Calculated properties

Crystal, Space group, System, Functional, Remark, Formation energy [eV]
Ca-Rh-In compound CaRhIn, "Pnma, orthorhombic", "neutral Va_{In} defect, indium-rich environment", DFT (r2SCAN), ends as Rh on In's site beside a vacancy of Rh, 2.24
W-Mo compound WMo, "Fd3̄m, cubic", "neutral Va_{Mo} defect, molybdenum-rich environment", DFT (r2SCAN), -, 3.29
V2GaC, P63/mmc, "neutral C vacancy, C-rich", DFT (r2SCAN), -, 2.47
FeCo4Ga3, P4/mmm, "neutral Ga vacancy, site 1b at 0 0 0.5, Ga-rich", DFT (r2SCAN), ends as Co on Ga's site beside a vacancy of Co, 1.23
Heusler Co2ZrSn, Fm-3m, "neutral Sn vacancy, Sn-rich", DFT (r2SCAN), ends as Co on Sn's site beside a vacancy of Co, 2.18
B20 PdAl, -, "neutral Va_{Pd} defect, palladium-rich environment", DFT (r2SCAN), -, 2.41
iron monoaluminide (FeAl), "P4/mmm, tetragonal", "neutral Va_{Fe} defect, iron-rich environment", DFT (r2SCAN), -, 0.42
calcium manganese chromium oxide (Ca₂MnCrO₆), "P1̄, triclinic", "neutral Va_{Cr} defect, Wyck. 1h, x/a = 0.5, y/b = 0.5, z/c = 0.5, Cr-rich chemical potentials", r2SCAN+U, -, 8.08
Ca6Ni2Ag, Immm, "neutral Ag vacancy, site 2d at 0.5 0 0.5, Ag-rich", DFT (r2SCAN), -, 0.81
calcium titanium oxide (Ca₂Ti₃O₈), "C2/m, monoclinic", "neutral Va_{Ti} defect, Wyck. 4h, x/a = 0, y/b = 0.27, z/c = 0.5, Ti-rich chemical potentials", DFT (r2SCAN), -, 13.28
magnesium molybdenum oxide (Mg₂Mo₃O₈), "P6₃mc, hexagonal", "neutral Va_{O} defect, under O-rich growth conditions, 2a site at x = 0, y = 0, z = 0.05", r2SCAN+U, may be in an excited spin state, 4.48
Sc₄SbSe₂, "Cmcm, orthorhombic", "neutral Va_{Sc} defect, under Sc-rich growth conditions, 4a site at x = 0, y = 0, z = 0", DFT (r2SCAN), "Another defect let the crystal relax to a form that is 6 meV per atom lower, so the crystal may be unstable, though in a metal so small a gain may come from the sampling of k-points", 0.79
hafnium titanium oxide (Hf₇TiO₁₆), "P1, triclinic", "neutral Va_{O} defect, under O-rich growth conditions, 1a site at x = 0.59, y = 0.86, z = 0.24", DFT (r2SCAN), -, 5.93
bismuth manganese trioxide (BiMnO₃), "Pnma, orthorhombic", "neutral Va_{Mn} defect, manganese-rich environment", r2SCAN+U, -, 3.33
strontium gallium nitride (Sr₆GaN₅), "P6₃/mcm, hexagonal", "neutral Va_{Sr} defect, strontium-rich environment", DFT (r2SCAN), -, 4.10
Sm-Sc-Hg-Tl compound SmScHgTl, "F4̄3m, cubic", "neutral Va_{Sm} defect, samarium-rich environment", DFT (r2SCAN), -, 1.44